Simulation summary

Al2Ca3As4 (space group C2/c, monoclinic), (110) slab, As termination above Al by r²SCAN -> As surface-atom displacement along the outward normal, referenced to the slab center 0.18 Å
gallium monoarsenide (space group F-43m, cubic), Ru hopping between interstitial positions, zinc-blende, neutral charge state, unpaired electrons: 2 by HSE06 (remark: The search reached its limit of time before it had tried every likely hop, so a lower path is likelier than usual) -> ΔEm for 3D migration 0.92 eV
zincblende gallium mononitride, N-on-Ga antisite (N(Ga)), in the growth that favours it most by r2SCAN with HSE06 band edges -> charge-state +1 formation energy (EF at the VB maximum) 7.45 eV, charge-state 0 formation energy (EF at the VB maximum) 8.94 eV, charge-state -1 formation energy (EF at the VB maximum) 11.37 eV, charge-state -2 formation energy (EF at the VB maximum) 15.17 eV
zinc tetraphosphide (space group P4_12_12, tetragonal), S replacing P (S(P)), site 8b at 0.01 0.9 0.13 by r2SCAN with HSE06 band edges -> ZPL energy for hole capture by the -1 charge state 0.98 eV, E_rel (h⁺ capture at q = -1) 0.36 eV, mean phonon energy Eph for capture of a hole by the -1 charge state 24 meV, lower limit of the Huang-Rhys parameter for hole capture at q = -1 14.9, classical barrier height Eb for nonradiative h⁺ capture at q = -1 0.26 eV, PL peak position for radiative hole capture by the -1 charge state 0.62 eV
Cu3Sb0.25As0.75S4 (space group I-42m, tetragonal), random solid solution by r²SCAN -> ΔEf -0.3 eV per atom
B2 TiRh (space group Pm-3m), (100) surface, ending in half a plane of Ti over Rh by r²SCAN -> Ti surface-atom displacement along the outward normal, referenced to the slab center -0.28 Å
TaIr3Ba4O12 (space group R-3m, rhombohedral), (01-12) slab, Ba termination above O, from the bulk band edges by r²SCAN -> CBM depth below vacuum 2.5 eV
Cu3In2GaSe6 (space group C2), Mg on Cu's site, site 2b at 0 0.25 0.5, in the growth that favours it most by r2SCAN with HSE06 band edges -> formation energy ΔEf with the Fermi level at the center of the bandgap 0.10 eV
LuGG garnet by r2SCAN with HSE06 band edges -> p-type limit of EF − EV 0.93 eV, depth of the n-type pinning level below EC 0.08 eV
wadsleyite (dimagnesium silicate) (space group Imma, orthorhombic), vacancy on the Mg sublattice (V(Mg)), site 4a at 0 0 0 by r2SCAN with HSE06 band edges (remark: further charges may be stable) -> PL FWHM (300 K, electron capture, initial charge -1) 0.81 eV
wurtz-kesterite CZSiS, (010) slab, CuZnS2 termination above SiS by r²SCAN -> surface energy 0.4 J/m^2
aktashite (Hg3Cu6As4S12), Co replacing As (Co(As)), site 9b at 0.17 0.12 0.99 by r2SCAN with HSE06 band edges -> (-/0) acceptor level above the valence band 0.54 eV, (-/0) acceptor level below the conduction band 0.71 eV